{"formula": "InGaZnO₄ quenched into the amorphous state at 3 K ps⁻¹", "case": "Zn atom (neighbours O at 1.93, 1.97, 2.07 and 2.13 Å; nearest metal Ga at 2.91 Å), defect-free, quenched sample 1", "xc": "LAK ΔSCF on r²SCAN geometries", "remark": "not checked against measurements; a learned potential made the glass", "XPS chemical shift ΔEb of the Zn 2p level relative to its mean in the defect-free film [eV]": 0.33}